DFT results

wurtzite indium nitride [#186], O interstitial, q = +1, 1 unpaired spin; hybrid DFT (HSE06) (remark: from a small supercell, whose images affect the defect strongly); distance from O to N (the nearest N) 1.35 Å; distance from O to In (the 2 nearest In) 2.17 Å
additional F atom in a-Ru72B28, in one cell, at the highest saddle of the easiest endless path, with nearby atoms Ru 2.06, Ru 2.08, Ru 2.08, Ru 2.14, Ru 2.60 Å away, without zero-point energy; RPBE on rescaled r2SCAN geometries (remark: not checked against measurements; for H in metallic glasses such barriers are mostly above the measured ones; a learned potential made the glass); activation energy of permeation (per atom, from F2 gas) 1.96 eV
ZrSi2 [Cmcm], Cu migration by the vacancy mechanism, on Zr's site, paired with a vacancy of Zr, axes c < a < b, rich limits set by the pure elements or spontaneous vacancies, ignoring other compounds; optB86b-vdW on r2SCAN geometries (remark: the same calculation in r2SCAN missed its lab check; diffusion in real samples may be far faster); activation energy of diffusion with equilibrium vacancies (Zr-rich) 6.68 eV; activation energy of diffusion with equilibrium vacancies (Si-rich) 4.67 eV
(101) α-cristobalite SiO2 bearing 4.9 NH2 groups per nm², etch step (*O)3SiF + HF(g) + HF(g) → (*O)2SiF2 + *OH + HF(g) (HF breaking the Si-O back bond, with a second HF as the proton's relay), lateral cell size: 1.63 nm²; transition-state theory on RPBE//r2SCAN+rVV10 (remark: r2SCAN+rVV10 missed its lab check on barriers; the products lie above the transition state; the surface is metastable, as it has a lower form); log10 of the rate constant of crossing the barrier in s⁻¹ (from the adsorbed state, 25 °C) -14.4; log10 of the rate constant of crossing the barrier in s⁻¹ (from the adsorbed state, 250 °C) -3.2; log10 of the rate constant of crossing the barrier in s⁻¹ (from the adsorbed state, 600 °C) 2.8